Calculated properties

At the r²SCAN with HSE06 band edges level, the Cu_i defect in rhombohedral LiNbO3 (No. 161) (μi = μi(pure element) for every species) (remark: a lower state may be missing; the guest may have taken a host atom's site; not checked against measurements) shows an E_form (EF at midgap) of 0.63 eV and a favoured charge state with the Fermi energy at the middle of the band gap of 2 e. At the r²SCAN+rVV10 with HSE06 band edges level, the Na_i defect in 2H-MoSe2 (μi = μi(pure element) for every species) (remark: a lower state may be missing; not checked against measurements) shows an E_form (EF at midgap) of -0.29 eV and a favoured charge state with the Fermi energy at the middle of the band gap of 1 e. According to r²SCAN with HSE06 band edges, the H_i defect in zircon-type HfSiO4 (μi = μi(pure element) for every species) (remark: a lower state may be missing; not checked against measurements) has an E_form (EF at midgap) of 1.04 eV and a favoured charge state with the Fermi energy at the middle of the band gap of 1 e. According to HSE06, the Pb_Ga defect in monoclinic Ga2O3 (4i site, CN = 6 (O), d_avg = 2.00 Å, each μ equal to that of the pure element) (remark: not checked against measurements) has an E_form (EF at midgap) of 3.38 eV, a favoured charge state with the Fermi energy at the middle of the band gap of 1 e, a formation energy E_f of the defect with charge +1 for a Fermi level at the top of the valence band of 1.27 eV and a formation energy E_f of the defect with charge -1 for a Fermi level at the top of the valence band of 8.09 eV. At the rev-vdW-DF2 with HSE06 band edges level, the Al_i defect in zinc blende SiC (μi = μi(pure element) for every species) (remark: a lower state may be missing; an unsure finite-size correction; not checked against measurements) shows an E_form (EF at midgap) of 4.67 eV and a favoured charge state with the Fermi energy at the middle of the band gap of 3 e. According to rev-vdW-DF2 with HSE06 band edges, interstitial Ag in InAl7N8 (Cm) (an ordered alloy, with the pure elements as reservoirs) (remark: a lower state may be missing; not checked against measurements) has an E_form (EF at midgap) of 6.04 eV and a favoured charge state with the Fermi energy at the middle of the band gap of 1 e. According to HSE06, the Fe_i defect in tetragonal ZrO2 (No. 137) (μi = μi(pure element) for every species) (remark: a lower state may be missing; a hybrid suits this metal reservoir poorly; not checked against measurements) has an E_form (EF at midgap) of 1.33 eV, a favoured charge state with the Fermi energy at the middle of the band gap of 2 e, a formation energy E_f of the defect with charge +5 for a Fermi level at the top of the valence band of -10.49 eV, a formation energy E_f of the defect with charge +3 for a Fermi level at the top of the valence band of -6.82 eV, a formation energy E_f of the defect with charge +2 for a Fermi level at the top of the valence band of -4.40 eV and a formation energy E_f of the defect with charge +1 for a Fermi level at the top of the valence band of -1.00 eV. According to rev-vdW-DF2 with HSE06 band edges, Si on Te's site in trigonal Te (P3121) (with the pure elements as reservoirs) (remark: an unsure finite-size correction; not checked against measurements) has an E_form (EF at midgap) of 0.97 eV and a favoured charge state with the Fermi energy at the middle of the band gap of -2 e. At the rev-vdW-DF2 with HSE06 band edges level, the Sn_Se defect in 2H-WSe2 (μi = μi(pure element) for every species) (remark: not checked against measurements) shows an E_form (EF at midgap) of 2.95 eV and a favoured charge state with the Fermi energy at the middle of the band gap of -1 e. According to r²SCAN with HSE06 band edges, the In_Hf defect in monoclinic HfZrO4 (No. 4) (ordered alloy, elemental reference states for all atomic chemical potentials) (remark: not checked against measurements) has an E_form (EF at midgap) of 6.14 eV and a favoured charge state with the Fermi energy at the middle of the band gap of -1 e. According to r²SCAN+rVV10 with HSE06 band edges, substitutional vanadium on the W site in 2H-WS2 (No. 194) (μi = μi(pure element) for every species) (remark: not checked against measurements) has an E_form (EF at midgap) of -0.85 eV and a favoured charge state with the Fermi energy at the middle of the band gap of -1 e. At the rev-vdW-DF2 with HSE06 band edges level, Zr on Ti's site in cubic SrTiO3 (Pm-3m) (with the pure elements as reservoirs) (remark: not checked against measurements) shows an E_form (EF at midgap) of -0.21 eV and a favoured charge state with the Fermi energy at the middle of the band gap of 0.00 e.